DFT results

gas-phase dissociative ionization e⁻ + GaMe2(OH) → GaMe2⁺ + OH + 2 e⁻
functional: B2GP-PLYP-D3(BJ)//ωB97X-D3(BJ)
remark: not checked against measurements
reaction threshold energy from thermochemistry at 0 K: 10.56 eV

gas-phase reaction Bi(NMe2)3 + NH3 → Bi(NH2)(NMe2)2 + HNMe2
functional: PBE0-D3(BJ)
remark: not checked against measurements
ΔrH(298 K): 4.3 kJ/mol
reaction entropy at 298 K and 1 bar: 32 J/(mol K)

gas-phase dissociation Si(vinyl)Cl3 → SiCl3 + C2H3
functional: r²SCAN-D4//ωB97X-D3(BJ)
remark: not checked against measurements
BDE at 0 K: 3.94 eV

aqueous conversion of [Fe(SO3)(H2O)5]⁺ (octahedral, sextet, ligand bound by 1 O) to [Fe(HSO3)(OH)(H2O)4]⁺ (octahedral, sextet, ligand bound by 1 O, protonated at O), balanced by liquid water; ligand, in any protonation state: sulfite
functional: PBE0-D3(BJ)/SMD//B3LYP-D4 with no outer waters
remark: not checked against measurements
standard free energy change ΔG° at 25 °C: 9.5 kJ/mol

a-Al<sub>2</sub>O<sub>3</sub> with an OH site density of 7.2 sites/nm², MoO2Cl2 adsorbed on a full inhibitor layer of 1,2,4-triazole (bound by triazole + OH* → C2H2N3* + H2O; 2.7 per nm²), 1.11 nm² periodic slab model
functional: transition-state theory on r²SCAN+rVV10
remark: not checked against measurements; one patch of a glass that a learned potential made; the slab has a lower form; with estimated vibrations
Arrhenius E<sub>a</sub> for molecular desorption at 400 °C: 1.22 eV
log10 of the pre-exponential factor for molecular desorption in s⁻¹ at 400 °C: 17.3
log10 of the rate coefficient for molecular desorption in s⁻¹ at 250 °C: 5.5
log10 of the rate coefficient for molecular desorption in s⁻¹ at 400 °C: 8.1
log10 of the rate coefficient for molecular desorption in s⁻¹ at 550 °C: 9.8

hydroxylated α-quartz SiO<sub>2</sub>(0001) (9.7 geminal silanols/nm²), ordered monolayer of the silanetriol C6H7F9O3Si (O-H* + R-Si(OH)3 → O-Si(OH)2R* + H2O, R = 1H,1H,2H,2H-perfluorohexyl), grafting density 3.25 molecules/nm², 2 per simulation cell
functional: BEEF-vdW on rev-vdW-DF2 geometries
remark: this kind of calculation missed its lab check; such changes were mostly too negative; the silanes aren't cross-linked
work function shift relative to the uncoated surface, from the vacuum potential step in the absence of band bending: 1.06 eV

amorphous InGaZnO4 (cooled at 3 K/ps), In atom (bonded to 6 O at 2.12 to 2.26 Å), defect-free, quenched sample 1
functional: r2SCAN meta-GGA
remark: such values missed their lab check, which had only other elements; a learned potential made the glass
¹¹⁵In quadrupolar coupling constant C_Q: -142 MHz
η (EFG): 0.81

the Σ9 (221)[1-10] symmetric tilt grain boundary in bcc Mo
functional: r2SCAN meta-GGA
r<sub>max</sub> of interstitial sites (site centre to nearest nucleus): 2.11 Å

baddeleyite-type hafnia, selenium on the oxygen site, Wyckoff 4e, neighbour shell 3 × Hf + 1 × O, d<sub>avg</sub> = 2.19 Å
functional: r2SCAN meta-GGA
Q<sub>Bader</sub>(Se), q = +6: 1.95 e
Q<sub>Bader</sub>(Se), q = +4: 0.89 e
Q<sub>Bader</sub>(Se), q = +2: -0.11 e
Q<sub>Bader</sub>(Se), q = 0: -1.06 e
Q<sub>Bader</sub>(Se), q = -2: -1.19 e

cubic zinc-blende Al<sub>0.67</sub>Sc<sub>0.33</sub>N with Ge substituted on 18.8% of the cation sites and 6.25% of the cation sites left vacant for charge compensation, zero pressure, one Al<sub>20</sub>Sc<sub>16</sub>Ge<sub>9</sub>N<sub>48</sub> SQS
functional: r²SCAN+rVV10
remark: the same calculation in HSE06 missed its lab check
calculated energy band gap (counting any defect levels): 2.00 eV

amorphous multicomponent oxide with In, Ga and Zn cations in a mole ratio of 3:1:1, Zn atom (neighbours O at 1.87, 1.94, 1.96 and 2.37 Å; nearest metal Zn at 2.79 Å; 2.82 Å from the defect) at interstitial H (charge +1; as a hydroxyl; nearest metals Zn at 2.4 Å, Zn at 2.4 Å, In at 2.6 Å, Zn at 2.8 Å and Zn at 2.9 Å)
functional: r2SCAN meta-GGA
remark: such values missed their lab check; a learned potential made the glass
⁶⁷Zn quadrupole coupling C_Q (eQV_zz/h): 42.2 MHz
η (EFG): 0.37

amorphous oxide of In and Zn in the atomic ratio 5:1, In atom (bonded to 5 O at 2.07 to 2.38 Å), undefected host, quenched structure no. 1
functional: LAK on r²SCAN geometries
remark: such values missed their lab check, which had only other elements; a learned potential made the glass
¹¹⁵In quadrupolar coupling constant C_Q: -228 MHz

Cl-terminated Si(111) surface, one Cl atop each top Si atom, after F substitution of 2.6 Cl nm⁻², in-plane supercell area: 1.15 nm2
functional: RPBE//r²SCAN+rVV10
remark: r2SCAN+rVV10 missed its lab check on level shifts
modification-induced vacuum level shift, measured against the potential deep inside the slab: 0.21 eV

gas-phase dissociative electron attachment e⁻ + Te(SiMe3)2 → Te(SiMe3) + SiMe3⁻
functional: r²SCAN-D4//ωB97X-D3(BJ)
remark: not checked against measurements
reaction threshold energy from thermochemistry at 0 K: 2.11 eV

CuAl2 (I4/mcm), off-center Zr on Cu's site
functional: r2SCAN meta-GGA
remark: not checked against measurements; a host atom left its site as it relaxed; may depend on the cell's size
formation energy relative to the most stable Zr site in the extreme Cu-rich limit, where a native defect has zero formation energy: 3.03 eV
formation energy relative to the most stable Zr site in the extreme Al-rich limit, where a native defect has zero formation energy: 1.70 eV
formation energy relative to the most stable Zr site, at the midpoint of the chemical potential range: 2.36 eV

cubic Nb (niobium) (Im-3m, no. 229), freestanding 2.99-nm-thick (100)-oriented thin film, 18-layer slab
functional: RPBE on rescaled r²SCAN geometries
remark: not checked against measurements
energy per atom relative to the bulk crystal at 0 K: 0.164 eV/atom
excess energy per unit nominal surface area at 0 K: 2.12 J m-2